Calculated properties

## In8Te5SeS2, sheet
PBEsol results
remark: doubtful
ionization potential: 5.50 eV

## HfPdSi in Pnma, Sc substituting for Hf, 1 in 8
r2SCAN+D3(BJ) results
substitution energy E_sub: -0.06 eV

## Au7Sb3 in No. 2, v_Au⁰ center (site 1 of 4), 30-atom cell, Au-rich growth conditions
rev-vdW-DF2 results
remark: doubtful: it includes the strain energy of another functional's geometry
defect formation enthalpy ΔH_f: -0.25 eV

## AlGa2NP2 in No. 8, In_Ga center (site 1 of 4), 1 out of 12
r2SCAN+SOC results
substitution energy E_sub: 0.21 eV

## (1 1 1) MgBa2H6 surface in No. 225, film thickness 4.6 Å
r²SCAN results
E_vac − E_CBM: 0.54 eV

## (11-20) AlCu2Ca surface in No. 160, film thickness 8.3 Å
r²SCAN results
WF: 3.76 eV

## (1 0 0) Co2LaAsN surface in No. 63, film thickness 5.6 Å
HSEsol results
highest spin magnetic moment among all atomic sites: 1.904 μB

## Ni3PtGeSi3 in No. 146, Pd_Pt center, 1 out of 4
PBEsol results
DOS near E_F (about ±0.4 eV): 0.403 states/eV per atom

## Pt4CuGa in C2/m, (100) surface, 22.0 Å film
HSE06 results
WF: 5.62 eV

## ordered Cd0.5Hg0.5C2N2Se2 in No. 1, S_Se center, 1 out of 8
HSE06 results
calculated largest E_g near the Fermi energy: 3.307 eV
calculated gap between the highest occupied and lowest unoccupied levels: 3.307 eV

## BaPdZnAl in R3m, (11-20) surface, 6.5 Å film
r2SCAN+SOC results
DOS near E_F (about ±0.2 eV): 0.431 states/eV per atom

## ZnRhRuTi in No. 99
LDA results
DOS near E_F (about ±0.2 eV): 0.547 states/eV per atom
avg. Fermi velocity v_F: 3.877 10⁵ m/s

## SeO2 in Pmc21, Al substituting for Se (site 2 of 2), 1 in 8
CAM-B3LYP results
calculated gap between the highest occupied and lowest unoccupied levels: 6.520 eV
total spin magnetic moment of the cell: 1 μB
highest spin magnetic moment among all atomic sites: 0.711 μB

## ordered Sn0.5Ge0.5 in No. 115, Sb_Ge center (next to 2 Ge and 2 Sn), 1 out of 16
AM05 results
DOS near E_F (about ±0.4 eV): 0.159 states/eV per atom

## Ag4Hg2SiGeS6Te2 in Pm
HSE06 results
calculated energy gap: 0.99 eV

## ZrVSe4 in P2/m
HSE06+D3(BJ) results
highest spin magnetic moment among all atomic sites: 1.661 μB

## Cu8Au3 in No. 12, v_Cu⁰ center (site 3 of 4), 33 atoms/cell
vdW-DF2 results
DOS near E_F (about ±0.4 eV): 0.296 states/eV per atom

## (1 1 0) RuNbTa2 surface in No. 225, film thickness 13.5 Å
r2SCAN+SOC results
WF: 4.51 eV

## In2Pd4Ti3 in No. 164
PBEsol results
remark: without LO-TO splitting
highest optical phonon frequency at Γ: 231 1/cm

## (0 0 1) SnS surface in No. 19, film thickness 8.3 Å
SevenNet-0 (machine-learned potential) results
surface energy per unit area: 0.15 J m-2

## AlOCl, v_O⁰ center in a sheet, 24 atoms/cell
LDA results
ionization potential: 7.96 eV

## Ca2Al7Ga in C222
r²SCAN results
ΔE_f: -0.24 eV atom⁻¹

## Ti4CP2N in No. 164, Sb_P center, 1 out of 8
mBEEF results
remark: doubtful: it includes the strain energy of another functional's geometry
substitution energy E_sub: 2.18 eV

## (0 1 0) Zn5Co2La surface in No. 71, film thickness 10.8 Å
BEEF-vdW results
WF: 4.15 eV